Simulation summary

When an O atom (neighbours In at 2.15 Å (which has 5 O), In at 2.16 Å (5 O), In at 2.30 Å (6 O), In at 2.33 Å (6 O); 1.95 Å from the defect) at an O vacancy (charge +2; the missing O was bonded to 4 In; nearest metals In at 2.0 Å, In at 2.2 Å, In at 2.3 Å, In at 3.0 Å and Ga at 3.2 Å) in a-In-Ga-O (cation ratio In:Ga = 3:1) (broadened by 1 eV, energy scale aligned to the experimental peak of ZnO) is calculated with r2SCAN with half a core hole (remark: such values missed their lab check; a learned potential made the glass), the onset of the O K-edge absorption (where the cross-section reaches 0.25 Mb) is 530.89 eV, the centroid of the O K-edge absorption (over 528 to 548 eV) is 538.26 eV, the peak energy of the O K-edge absorption (1st of 3 peaks) is 532.7 eV, the peak energy of the O K-edge absorption (2nd of 3 peaks) is 539.4 eV and the peak energy of the O K-edge absorption (3rd of 3 peaks) is 546.4 eV.

We ran harmonic transition-state theory on r2SCAN+rVV10//rev-vdW-DF2 on the reaction Ru(PhEt)* + O* → Ru* + cyclo[C(CH2CH3)(O)CHCHCHCHCH]* on Ru(0001) (PhEt: ethylbenzene) (remark: the same calculation in rev-vdW-DF2 missed its lab check on barriers; only an estimate, as no saddle converged) and found that its log10 of the forward rate constant in s⁻¹ (200 °C, per site at unit coverages) is -11.4, its log10 of the forward rate constant in s⁻¹ (300 °C, per site at unit coverages) is -7.4, its log10 of the forward rate constant in s⁻¹ (400 °C, per site at unit coverages) is -4.7 and its log10 of the backward rate constant in s⁻¹ (300 °C, per site at unit coverages) is 3.1.

We ran scalar-relativistic r2SCAN on a pair of neutral Fe and Ta atoms in vacuum (minimum-energy electronic state among those found) and found that its energy of the next electron configuration found above the lowest (1.5 Å apart) is 0.46 eV, its energy of the next electron configuration found above the lowest (1.6 Å apart) is 0.40 eV and its energy of the next electron configuration found above the lowest (1.8 Å apart) is 0.38 eV.

We ran LDA on r2SCAN+rVV10 geometries on a Pca2_1 ZrO$_{2}$ (111) slab in vacuum (5 cation layers) (polar along c, each face carrying 1 HF per 46 Å² surface cell) (remark: not checked against measurements) and found that its energy of the crystal that it was cut from relative to the bulk monoclinic (P21/c) phase is 40.1 meV per cation.

When an O atom (bonded to 1 In, 1 Ga and 1 Zn; 2.85 Å from the defect) at interstitial H (charge -1; as H on metal; nearest metals Ga at 1.6 Å, Zn at 2.1 Å, Zn at 3.0 Å, In at 3.2 Å and Zn at 3.3 Å) in amorphous In-Ga-Zn oxide (In:Ga:Zn = 1:1:2) is calculated with r²SCAN (remark: not checked against measurements; a learned potential made the glass; usually not the lowest form at this charge; includes a lasting rearrangement of the glass; without the cell's charged background, about 0.2 eV higher per unit of positive charge; with the core hole its sign may differ), the initial-state O 1s binding-energy shift (relative to its element's mean in the defect-free film) is -0.24 eV and the initial-state O 1s binding-energy shift (relative to the same atom without the defect) is 0.10 eV.

We ran RPBE on atomic N adsorbed on bare β-Mo$_{2}$N(001) (0.69/nm² coverage) (remark: the surface is metastable, as it has a lower form) and found that its shortest bond from adsorbate N to surface Mo is 2.13 Å.

We ran r²SCAN on Sn-doped Pbcn Hf$_{0.5}$Zr$_{0.5}$O$_{2}$ (6.25 cat.% Sn) (0 GPa, Hf$_{15}$Zr$_{15}$Sn$_{2}$O$_{64}$ quasirandom supercell, single configuration) (remark: not checked against measurements) and found that its energy relative to the polar Pca21 phase is 22.0 meV per formula unit.

When a surface O atom (bonded to H and 3 Hf; 3.4 Å below the adsorbate-free surface's top heavy atom) beside reacted acetic acid (split into C2H3O2 (on Hf) and H (on O)) on amorphous HfO2 with 6.7 F per nm² (coverage 0.84 per nm²) is calculated with PBEsol ΔSCF on r2SCAN+rVV10 geometries (remark: its lab check passed, but had no case like this; one small patch, and a learned potential made the glass; the surface is metastable, as it has a lower form; other products may be lower), the core-level O 1s binding energy (from the vacuum level of the adsorbate-free surface, calibrated to one measured line) is 537.91 eV and the core-level O 1s binding-energy shift (relative to the substrate's own line) is 2.13 eV.